DFT results

WC predicts that Ag3PtNiY3 (space group #190) (remark: doubtful: it includes the strain energy of another functional's geometry) has a formation energy from the elements of -0.54 eV per atom.
PBEsol gives Zr2NiAu3Al2 (space group P3m1) a formation energy from the elements of -0.62 eV per atom.
r2SCAN+D3(BJ) gives a 2D sheet of PtSn2TaSe8 (space group #6) (1-layer-thick film) a formation energy from the elements of -0.43 eV per atom.
r2SCAN predicts that Ga2Sr2Ge (space group #12) has a formation energy from the elements of -0.59 eV per atom.
r2SCAN gives IrBaS2 (space group #63) a formation energy from the elements of -1.30 eV per atom.
PBEsol predicts that Cd3BPO7 (space group Cm) has a formation energy from the elements of -1.84 eV per atom.
PBEsol predicts that Pt9TiZr2 (space group #164) has a formation energy from the elements of -0.99 eV per atom.
BEEF-vdW gives a 2D sheet of BiSb2GaTe6 (space group #8) (1-layer-thick film) (remark: doubtful: it includes the strain energy of another functional's geometry) a formation energy from the elements of -0.10 eV per atom.
MS0 predicts that V5Ba5O14 (space group #164) (remark: doubtful: it includes the strain energy of another functional's geometry) has a formation energy from the elements of -2.93 eV per atom.
PBEsol predicts that Rh3Zr3Hf2 (space group #71) has a formation energy from the elements of -0.57 eV per atom.
optB86b-vdW gives Au2Sc2Mg (space group #127) (remark: doubtful: it includes the strain energy of another functional's geometry) a formation energy from the elements of -0.72 eV per atom.
HSE06 predicts that LiAl2Pt3Pd6 (space group C2/m) has a formation energy from the elements of -0.64 eV per atom.